1. cassiterite (SnO2), N_O–N_O, charge +1, spin 1/2, about C1 symmetry, nucleus: Sn with 5 O at 2.05 to 2.07 Å and 1 N at 2.23 Å, 3.24 Å from the atom with the most spin: r2SCAN on HSE06 geometries (remark: this charge is never the stable one; the isotropic part lacks core polarization) Fermi contact term of the ¹¹⁹Sn hyperfine interaction -787 MHz, A_dip(¹¹⁹Sn) (A∥ = A_iso + 2A_dip) -37.1 MHz